First-principles data

compound; case; theory; remark; result
amorphous Si3N4 slab bearing 4.3 NH2 and 4.3 NH per square nanometer of surface; "etch step (*N)SiF3 + HF(g) + H2O(g) → *NH + H2O(g) + SiF4(g) (HF breaking the last Si-N back bond, with H2O as the proton's relay; once the site has reacted with 2 HF), Si site with initial Si-F bond lengths of 1.58, 1.58 and 1.58 Å and Si-N of 1.67 Å, cleavage of the 1.67 Å bond, 1.16 nm² surface cell"; r²SCAN+rVV10; "its edge-sharing tetrahedra may be unusually reactive; one patch of a glass that a learned potential made; one site of one small amorphous model; the surface is metastable, as it has a lower form"; "highest occupied energy level of the slab relative to vacuum after the reaction step and removal of any gaseous product -4.44 eV; slab LUMO energy vs. vacuum after reaction, with any gas-phase product removed -0.76 eV; change in outward dipole moment per cell after the reaction step and removal of any gaseous product, relative to the surface before the step 0.45 e Å"
(-111)-oriented monoclinic ZrO2 after surface hydroxylation (4.5 × 10¹⁴ OH/cm² in bridging sites); N atom (bonded to 3 Si, and to Zr of the surface) of intact adsorbed trisilylamine, coverage 0.75 × 10¹⁴ cm⁻²; r²SCAN+rVV10; -; "minimum N–Si bond length 1.75 Å; largest bonded N–Si distance 1.92 Å; length of the N-Zr bond to the substrate 2.50 Å; vertical offset Δz from the highest non-H atom of the pre-adsorption surface 1.0 Å"